Simulation summary

At the PBE level, In5GaP2As4 (Cm) shows a mean atomic volume of 27.5 Å^3/atom.
At the PBEsol level, ordered Sc0.5Al0.5N (P-3m1) shows a mean atomic volume of 9.8 Å^3/atom.
At the r²SCAN+rVV10 level, ordered SnS0.6Se1.4 (Cm) (remark: doubtful: it includes the strain energy of another functional's geometry) shows a ΔEf of -0.47 eV atom⁻¹.
According to PBE, Pt2Co3Mn3 (P4mm) (remark: not the ground state) has a magnetic moment of 2.06 μB per atom.
According to PBE+U, Cd3V2O8 (cadmium orthovanadate) (Pmc2_1) has a lattice constant a of 7.016 angstrom, a b of 5.463 angstrom and a c lattice constant of 10.03 angstrom.
At the PET-MAD-S 1.6+D3(BJ) (machine-learned potential) level, ordered Ga0.625Al0.375S (P3m1) shows a Hill shear modulus of 21.49 GPa, an E_Hill of 54.22 GPa, a C11 of 121.0 GPa, a C12 of 38.74 GPa, a C13 of 11.28 GPa and a C33 of 39.00 GPa.
According to revPBE, TaWSSe3 (P3m1) (+0.75% biaxial strain in the (0001) plane) has a mean density of states in a window of roughly ±0.2 eV centred on EF of 0.441 states/eV per atom.
According to PBE, Ni8In3Bi (P-6m2) has a mean atomic volume of 14.5 Å^3/atom.
According to PBEsol, B2 YRh (Pm-3m) (-0.75% uniaxial strain along [001]) has a min. optical phonon freq. at Γ (imag. as negative) of 145.3 cm-1.
At the PBEsol level, ordered Cd0.5Zn0.5Se (P3m1) (at a pressure of 6 GPa) shows a min. optical phonon freq. at Γ (imag. as negative) of 26.25 cm-1.
At the HSE06 level, a freestanding sheet of ordered SnS1.5Se0.5 shows an electron affinity (EA) of 5.07 eV.
According to PBE0, Ga3Al2AsSb4 (Imm2) (+4.5% shear strain between [100] and [001]) (remark: doubtful: the step to a band edge, which was taken from another method's bands, may not hold here) has a theoretical energy gap of 1.47 eV.